{"compound": "Zn₄AlO₅", "space_group": "I4̄, #82", "method": "r²SCAN, from the optical spectrum", "free-carrier plasma energy [eV]": 3.52}
{"compound": "Ti6Ge2N9", "space_group": "R-3m", "method": "r²SCAN, from the optical spectrum", "free-carrier plasma energy [eV]": 3.91}
{"compound": "Rb₃In₃BiSb₂", "space_group": "P4/nmm, #129", "method": "r²SCAN+rVV10, from the optical spectrum", "free-carrier plasma energy [eV]": 3.92}
{"compound": "LiHfS₂", "space_group": "Fd3̄m, #227", "method": "r²SCAN, from the optical spectrum", "free-carrier plasma energy [eV]": 3.82}
{"compound": "YSc₆Se₈", "space_group": "Fm3̄m, #225", "system": "wavelength: 633, thickness: 10", "method": "PBEsol, from the optical spectrum", "free-carrier plasma energy [eV]": 4.22}
{"compound": "Cu₇S₃Cl₄", "space_group": "P3m1, #156", "method": "r²SCAN, from the optical spectrum", "free-carrier plasma energy [eV]": 2.35}
{"compound": "Mg₅PdSi", "space_group": "P4/mmm, #123", "method": "r²SCAN, from the optical spectrum", "free-carrier plasma energy [eV]": 4.42}
{"compound": "Li3Mg2Cu3Ge2Si", "space_group": "Imm2", "method": "r²SCAN+rVV10, from the optical spectrum", "free-carrier plasma energy [eV]": 5.66}